Computed values

At the optB88-vdW level, MgY₂Cu (P4/mmm, tetragonal) shows an enthalpy of formation of -0.18 eV per atom.
According to HSE06, Sr₂TiAlO₆ (Fm-3m, cubic) has an enthalpy of formation of -2.91 eV per atom.
At the HSE06 level, MoPt2-type CrNi2 (Immm) shows an enthalpy of formation of 0.54 eV per atom.
According to r²SCAN+D3(BJ)-ATM, Rb₂NbSeCl₅ (I4mm, tetragonal) has an enthalpy of formation of -1.83 eV per atom.
At the MACE-MPA-0 (machine-learned potential) level, Zr₂WTiSi₄ (Pm, monoclinic) shows an enthalpy of formation of -0.65 eV per atom.
At the r²SCAN level, Ta₂Ge (I4/mcm, tetragonal) shows an enthalpy of formation of -0.33 eV per atom.
According to HSE06, Hf2NiGa (P4/mmm) has an enthalpy of formation of -0.35 eV per atom.
According to PBEsol, ZnIn2Te4 (I-4) has an enthalpy of formation of -0.32 eV per atom.
At the PET-MAD-S 1.6 (machine-learned potential) level, TiTaAgC (R3m, rhombohedral) shows an enthalpy of formation of -0.46 eV per atom.
At the r²SCAN level, ordered Cs₀.₆Li₀.₄Br (Imm2, orthorhombic) shows an enthalpy of formation of -2.01 eV per atom.
At the PBEsol level, SrAl₂C₂ (P-3m1, trigonal) shows an enthalpy of formation of -0.13 eV per atom.
According to rVV10, AgGaTe2 (P3m1) has an enthalpy of formation of 0.04 eV per atom. When AgGaTe2 (I-42d) is measured, the formation enthalpy is -0.3633 eV/atom.
According to PET-OMAD-S (machine-learned potential), CuAlSeS (Pm, monoclinic) has an enthalpy of formation of -0.57 eV per atom.
At the PBEsol level, KAgCu₂Br₄ (I222, orthorhombic) shows an enthalpy of formation of -0.71 eV per atom.
At the PBEsol level, ScCuSTe (C2/m, monoclinic) shows an enthalpy of formation of -1.07 eV per atom.
At the optB86b-vdW level, Be₃Cd₂Zn₂Te₇ (R3m, rhombohedral) shows an enthalpy of formation of -0.32 eV per atom.
According to vdW-DF-cx, TaNbW₂BC (P1, triclinic) (remark: doubtful: it includes the strain energy of another functional's geometry) has an enthalpy of formation of -0.34 eV per atom.
At the HSE06 level, V₆AlGe (Amm2, orthorhombic) (remark: doubtful: it includes the strain energy of another functional's geometry) shows an enthalpy of formation of -0.33 eV per atom.
At the HSE06 level, ZrPb₃O₈ (C222, orthorhombic) shows an enthalpy of formation of -1.40 eV per atom.
At the r²SCAN+SOC level, MgHf3C (Pm-3m) (remark: doubtful: it includes the strain energy of another functional's geometry) shows an enthalpy of formation of -0.40 eV per atom.
According to PBEsol, ScAg₂Al₃ (P6/mmm, hexagonal) has an enthalpy of formation of -0.24 eV per atom.
According to PBEsol, In₅AlSb₅As (P3m1, trigonal) has an enthalpy of formation of -0.08 eV per atom.
At the r²SCAN level, Al₄NPAs₂ (Pm, monoclinic) shows an enthalpy of formation of -0.68 eV per atom.
According to PBEsol, BaHfS₃ (C2/m, monoclinic) has an enthalpy of formation of -1.87 eV per atom.
According to PBEsol, Cu₃C (P6₃22, hexagonal) has an enthalpy of formation of 0.59 eV per atom.
At the HSE06 level, NbPt₃S₈ (P-3m1, trigonal) (remark: doubtful: it includes the strain energy of another functional's geometry) shows an enthalpy of formation of -0.50 eV per atom.
According to r²SCAN, CaCl2 (Fm-3m) has an enthalpy of formation of -2.69 eV per atom. When CaCl2 (Pnnm) is measured, the formation enthalpy is -795.4 kJ/mol (298 K).
According to PET-OMAD-S (machine-learned potential), CdPbPAs (I2₁2₁2₁, orthorhombic) has an enthalpy of formation of 0.12 eV per atom.
According to mBEEF, Ca₂GeP₂ (Cmc2₁, orthorhombic) has an enthalpy of formation of -0.87 eV per atom.
According to rev-vdW-DF2, NaAgBr₆ (R-3, rhombohedral) (remark: doubtful: it includes the strain energy of another functional's geometry) has an enthalpy of formation of -0.52 eV per atom.
According to LDA, TlCuAgInCl₆ (R3, rhombohedral) has an enthalpy of formation of -0.93 eV per atom.
At the r²SCAN level, Ba₂PtSe (R-3m, rhombohedral) shows an enthalpy of formation of -1.56 eV per atom.